DFT results

At the PET-OMat-S (machine-learned potential) level, tungsten palladium nickel germanide (WPdNi₂Ge₂) (P4mm) shows a volume of 13.9 Å³/atom. At the r²SCAN level, SrTiN₂O₈ (C2/c) (biaxial ε∥ = -1.2%, (100) plane) shows a lattice constant a of 16.35 Å, a lattice constant b of 4.767 Å, a lattice constant c of 7.678 Å, a density of 3.554 g/cm³, a mean distance to the nearest neighbour of 1.501 Å and a shortest distance from Sr to its first shell of neighbours of 2.527 Å. At the GGA-PBEsol level, hexagonal LiO (P63/mmc) shows an elastic constant C33 of 181.2 GPa, an elastic constant C44 of 37.93 GPa, a Poisson's ratio (Hill average) of 0.220, a longitudinal speed of sound in a polycrystal of 7.878 km/s, a transverse speed of sound in a polycrystal of 4.718 km/s and an elastic Debye temperature of 777.2 K. According to GGA-PBEsol, SrCaLu4O8 (Amm2) has a formation energy of -3.42 eV/atom. At the SCAN level, Cu₂GaAlTe₂Se₂ (C2) shows a hole mass (harmonic mean over directions) of 0.236 m_e. According to DD-r2SCANH, C₁₀H₃₄N₄Rb₂O₂₂P₄ (P1̄) has a computed band gap of 7.73 eV. At the r2SCAN+rVV10 level, cesium cadmium fluoride (Cs₂CdF₄) (I4/mmm) shows a formation energy of -2.83 eV/atom. According to rVV10, ZrSeTe (C2/m) has a computed band gap of 0.00 eV.